Calculations on the As_O defect in monoclinic ZrO2 (P21/c) (on the O site with 3 Zr neighbours at a mean 2.09 Å, net spin 0 μB at charge +3 and 1 μB at charge +2, in a metastable form at charge +3) with DFT-r2SCAN (remark: it has rearranged away from the named sites; one charge is never the lowest (negative U); such energies were too low in their lab check) yield an E_em^vert (e⁻ capture, initial q = +3) of 0.75 eV and a vertical defect-to-conduction-band transition energy, initial charge +2 of 3.50 eV.

Calculations on the reaction Pt(CH3)3(Cp)* → Pt(CH3)2(Cp)* + CH3* on Pt(111) with harmonic transition-state theory on optB88-vdW//rev-vdW-DF2 (remark: the same calculation in rev-vdW-DF2 missed its lab check on barriers) yield a log10 k_f(200 °C) in s⁻¹ of 0.2, a log10 k_f(300 °C) in s⁻¹ of 2.8, a log10 k_f(400 °C) in s⁻¹ of 4.6 and a log10 of the reactive sticking coefficient at 300 °C of -4.3.

With DFT-r2SCAN, we obtain for polar orthorhombic (Pca21) Hf0.5Zr0.5O2 with Y on 12.5% of the cation sites and F on 6.25% of the anion sites (stress-free, one quasi-random Hf14Zr14Y4O60F4 cell, lowest unconstrained path found for polarization reversal in 32 formula units) (remark: not checked against measurements) a polarization switching barrier of 42.1 meV per formula unit.

With PBEsol on HSE06 geometries, we obtain for a nearest-neighbor Be_Ga–Vac_As pair in ZB GaAs (charge -1, spin 1/2, about Cs symmetry, nucleus: Ga with 3 As at 2.49 Å, with the most spin) (remark: this charge is never the stable one; the isotropic part lacks core polarization) an isotropic hf interaction constant a of ⁶⁹Ga of 1813 MHz and an anisotropic part (A∥ − a_iso)/2 of the ⁶⁹Ga hyperfine interaction of 55.0 MHz.

Calculations on a nearest-neighbor F_C–Sc_Si pair in 4H-SiC (4H polytype, charge +2, on the C site with 4 Si at 1.88 to 1.90 Å and the Si site with 4 C at 1.88 to 1.89 Å, atom: Sc with 3 C at 2.08 to 2.14 Å and 1 F at 2.09 Å, part of the defect) with r2SCAN ΔSCF (remark: such values missed their lab check, which had only other elements) yield a Sc 2p XPS chemical shift vs. Sc on the Si site (q = -1) of 2.03 eV, an initial-state term of ΔE_B(Sc 2p) (reference: Sc on the Si site, defect charge -1) of 2.11 eV and a final-state component of the Sc 2p CLS (vs. Sc_Si with q = -1) of -0.08 eV.

With LAK on r2SCAN geometries, we obtain for an In atom (neighbours O at 2.03, 2.05, 2.15 and 2.21 Å; nearest metal Ga at 3.12 Å; 2.26 Å from the defect) at an O vacancy (charge +1; the missing O was bonded to 2 In and 1 Ga; nearest metals Ga at 1.7 Å, In at 2.3 Å, In at 2.4 Å, In at 3.1 Å and Ga at 3.5 Å) in amorphous indium gallium oxide with an atomic In:Ga ratio of 3:1 (remark: not checked against measurements; a learned potential made the glass; the isotropic part lacks core polarization; this form is never the stable one in HSE06) an isotropic hyperfine constant A_iso of ¹¹⁵In of -8.1 MHz, a principal ¹¹⁵In hyperfine coupling constant of least magnitude of 10.9 MHz, a ¹¹⁵In A-tensor principal value (middle by absolute value) of -15.4 MHz and a largest-magnitude principal value of the ¹¹⁵In hyperfine tensor of -19.8 MHz.

Calculations on a C atom (in a molecule with no bond to the surface; bonded to 3 H and N; one of 4 alike) of intact adsorbed Mo(NtBu)2(NMe2)2 on α-cristobalite SiO2 (101) with a trimethylsiloxy grafting density of 2.4 nm⁻² and a surface OH density of 2.4 nm⁻² (coverage 0.61 per nm²) with HSE06 ΔSCF on r2SCAN+rVV10 geometries (remark: its lab check passed, but had no case like this; one of several forms of this termination) yield a C 1s binding energy (referenced to the vacuum level of the adsorbate-free surface, calibrated to one measured line) of 289.93 eV.

Calculations on an O atom (neighbours Zn at 1.86 Å (which has 4 O), Ga at 1.89 Å (5 O), Ga at 1.92 Å (5 O)) in amorphous gallium zinc oxide with an atomic Ga:Zn ratio of 2:1 (defect-free, quenched sample 5, 1 eV broadening, energy scale calibrated to ZnO's measured peak) with LAK with a full core hole on r2SCAN geometries (remark: not checked against measurements; a learned potential made the glass) yield an O K-edge absorption cross section at the 1st of 3 peaks of 1.28 Mb, a X-ray absorption cross-section σ at the 2nd of 3 O K-edge peaks of 0.84 Mb and a photoabsorption cross-section σ at the 3rd of 3 O K-edge peaks of 0.45 Mb.

With r2SCAN on HSE06 geometries, we obtain for the Re_Al defect in corundum (Al2O3) (charge +2, spin 1, about C1 symmetry, nucleus: Al with 6 O at 1.84 to 1.96 Å, 3.33 Å from the atom with the most spin, the lower in axial coupling's size of 2 such) a ²⁷Al C_Q of -1.54 MHz and a local spin population from Voronoi analysis of 0.005 electrons.

With ωB97M-V//ωB97X-D3(BJ), we obtain for the gas-phase dissociative ionization e⁻ + YCl2(OtBu) → YCl(OtBu)⁺ + Cl + 2 e⁻ (remark: not checked against measurements) a minimum energy thermochemically required for the reaction at 0 K of 11.18 eV.

With r2SCAN+rVV10, we obtain for the etch step (*Si)SiF3 + Cl(g) → *Si• + SiClF3(g) (Cl• breaking the last Si-Si back bond; once the site has reacted with 2 F2) on Si(111), with one F on each top Si atom (1.15 nm² cell) (remark: an adsorbed atom starts beneath the surface) a silicon-chlorine distance in the transition-state geometry, for the bond that forms of 2.82 Å, a Si–Si distance at the saddle point, bond broken by the reaction of 2.41 Å and a lower bound on the imaginary-mode wavenumber of the transition state of 181 cm⁻¹.

Calculations on vacancy-mediated antimony diffusion in Al1 C1 Ti2 (P63/mmc) (on Al's site, paired with a vacancy of Al) with RPBE on r2SCAN geometries (remark: the same calculation in r2SCAN missed its lab check) yield an activation energy of diffusion at a fixed vacancy concentration of 0.64 eV.